Simulation summary

Formula & Symmetry & Theory & Result \\
\hline
Sr₂MgZn₃Ge₄ & No. 115 & r²SCAN & size of the Mg NMR quadrupolar coupling CQ 3.70 MHz; frequency of the uppermost Mg NQR line 1.11 MHz \\
Na3Ta2NbN6 & C2/m & r²SCAN & size of the Nb NMR quadrupolar coupling CQ 18.6 MHz; frequency of the uppermost Nb NQR line 3.10 MHz \\
Pd₂InGa & No. 123 & r²SCAN & size of the In NMR quadrupolar coupling CQ 64.9 MHz; frequency of the uppermost In NQR line 10.8 MHz; gallium electric field gradient (Vzz) 1.03 ×10²¹ V/m²; asymmetry parameter of the electric field gradient at Ga 0.00; size of the Ga NMR quadrupolar coupling CQ 4.25 MHz; frequency of the uppermost Ga NQR line 2.13 MHz \\
Pt7InB2 & C222 & r²SCAN & size of the B NMR quadrupolar coupling CQ 0.422 MHz; frequency of the uppermost B NQR line 0.240 MHz \\
TaFeNiRu & No. 47 & r²SCAN & size of the Ru NMR quadrupolar coupling CQ 62.2 MHz; frequency of the uppermost Ru NQR line 18.5 MHz \\
RbScGeTe₃ & No. 11 & r2SCAN+rVV10 & size of the Sc NMR quadrupolar coupling CQ 3.84 MHz; frequency of the uppermost Sc NQR line 0.783 MHz; germanium electric field gradient (Vzz) -5.89 ×10²¹ V/m²; asymmetry parameter of the electric field gradient at Ge 0.45; size of the Ge NMR quadrupolar coupling CQ 27.9 MHz; frequency of the uppermost Ge NQR line 4.58 MHz \\
K₃Sr₃GaSb₄ & No. 186 & r2SCAN+rVV10 & size of the Sr NMR quadrupolar coupling CQ 19.4 MHz; frequency of the uppermost Sr NQR line 3.04 MHz; gallium electric field gradient (Vzz) 2.15 ×10²¹ V/m²; asymmetry parameter of the electric field gradient at Ga 0.00; size of the Ga NMR quadrupolar coupling CQ 8.90 MHz; frequency of the uppermost Ga NQR line 4.45 MHz \\
Cs₂BiCu₃F₁₂ & No. 166 & r2SCAN+U & size of the Bi NMR quadrupolar coupling CQ 88.2 MHz; frequency of the uppermost Bi NQR line 14.7 MHz; copper electric field gradient (Vzz) -22.4 ×10²¹ V/m²; asymmetry parameter of the electric field gradient at Cu 0.06; size of the Cu NMR quadrupolar coupling CQ 119 MHz; frequency of the uppermost Cu NQR line 59.7 MHz \\
Sr₆CaZr(BO₃)₆ & No. 148 & r²SCAN & size of the Ca NMR quadrupolar coupling CQ 1.03 MHz; frequency of the uppermost Ca NQR line 0.221 MHz; zirconium electric field gradient (Vzz) 3.72 ×10²¹ V/m²; asymmetry parameter of the electric field gradient at Zr 0.00; size of the Zr NMR quadrupolar coupling CQ 15.8 MHz; frequency of the uppermost Zr NQR line 4.75 MHz \\
CaIrCuGe₂ & No. 119 & r²SCAN & size of the Cu NMR quadrupolar coupling CQ 15.1 MHz; frequency of the uppermost Cu NQR line 7.54 MHz; germanium electric field gradient (Vzz) -6.64 ×10²¹ V/m²; asymmetry parameter of the electric field gradient at Ge 0.48; size of the Ge NMR quadrupolar coupling CQ 31.5 MHz; frequency of the uppermost Ge NQR line 5.15 MHz \\
ZrAu₂Zn & No. 59 & r²SCAN & size of the Zn NMR quadrupolar coupling CQ 2.00 MHz; frequency of the uppermost Zn NQR line 0.600 MHz \\
NaCaAsO₄ & No. 62 & r²SCAN & size of the Ca NMR quadrupolar coupling CQ 2.87 MHz; frequency of the uppermost Ca NQR line 0.616 MHz; arsenic electric field gradient (Vzz) -3.16 ×10²¹ V/m²; asymmetry parameter of the electric field gradient at As 0.80; size of the As NMR quadrupolar coupling CQ 23.8 MHz; frequency of the uppermost As NQR line 13.1 MHz \\